bixbyite In₂O₃ (Ia3̄), tin on the indium site next to zinc on the indium site (Sn_{In}–Zn_{In}), charge 0, on the In site with 6 O at 2.13 to 2.23 Å and the In site with 6 O at 2.18 Å, atom: O with 1 Sn at 2.05 Å, 2 In at 2.13 to 2.21 Å and 1 Zn at 2.41 Å, 2.1 Å from the defect by r2SCAN → ground-state Bader charge of O -1.29 e, O Bader charge variation ΔQ with respect to the perfect lattice 0.00 e
cubic Y₂O₃, germanium on the yttrium site next to silicon on the yttrium site (Ge_{Y}–Si_{Y}), charge +2, on the Y site with 6 O at 2.25 to 2.33 Å by r2SCAN → O Bader charge (one atom, 1.4 Å from the defect center) -1.57 e, O Bader charge (one atom, 1.5 Å from the defect center) -1.36 e, O Bader charge (one atom, 2.4 Å from the defect center) -1.60 e, O Bader charge (one atom, 2.5 Å from the defect center) -1.60 e, mean Bader charge on 2 O atoms at 2.7 Å from the defect centre -1.40 e, mean Bader charge on 2 Y atoms at 3.1 Å from the defect centre 2.23 e
hydroxylated wurtzite ZnO(0001), with 5.6 bridging OH per nm², surface O atom (bonded to H and Zn, and to Cl of the adsorbate; 0.6 Å above the adsorbate-free surface's top heavy atom) beside intact adsorbed Cl2, coverage 0.92 per nm² by r2SCAN on r2SCAN+rVV10 geometries (remark: the slab has an unscreened polarization field; partly dissociated, with a bond stretched by over 18%; at best metastable, as a reacted form is lower; a bond of the surface opens; less sure, as electrons probably drifted into a level that the hole pulls down) → net Bader charge of the core-ionized oxygen atom, core-hole charge included -0.71 e
m-HfO₂, yttrium on the hafnium site next to lithium in an interstitial position (Y_{Hf}–Liᵢ), charge 0 by r2SCAN → O Bader charge (one atom, 2.9 Å from the defect center) -1.30 e, O Bader charge (one atom, 3.0 Å from the defect center) -1.34 e, O Bader charge (one atom, 3.3 Å from the defect center) -1.31 e, O Bader charge (one atom, 3.4 Å from the defect center) -1.33 e, O Bader charge (one atom, 3.5 Å from the defect center) -1.36 e, mean Bader charge on 2 O atoms at 3.7 Å from the defect centre -1.35 e